Calculated properties

crystal, space group, functional, cell volume per atom [Å³/atom]
PbIrCl6, No. 2, r2SCAN+rVV10, 24.9